harmonic transition-state theory on RPBE//rev-vdW-DF2 run on the reaction Ru(cymene)(tmm)* → Ru(cyclo[C(CH(CH3)2)CHCHC(CH2)CHCH])(tmm)* + H* on Ru(0001) precovered with 7.5 O per nm², 1.59 nm² cell, cymene: p-cymene, tmm: trimethylenemethane (remark: the barrier may be too high, as the path starts above the reactants' lowest state; may be too fast, as any rise to the separated fragments isn't counted; the reactant is unbound in this method, so this means little) finished: log10(kf/s⁻¹) at 200 °C = -5.1, log10(kf/s⁻¹) at 300 °C = -2.2, log10(kf/s⁻¹) at 400 °C = -0.1
harmonic transition-state theory on RPBE//rev-vdW-DF2 run on reaction Ru(dmbd)* → Ru(CH3C(CH)C(CH2)CH3)* + H* on Al/Ru-terminated RuAl(110), dmbd: 2,3-dimethylbutadiene (remark: the barrier may be too low, as DFT didn't follow the whole path) finished: log10(kf/s⁻¹) at 200 °C = 5.1, log10(kf/s⁻¹) at 300 °C = 6.4, log10(kf/s⁻¹) at 400 °C = 7.3, log10(k_rev/s⁻¹) at 300 °C, per site at unit coverages = 9.9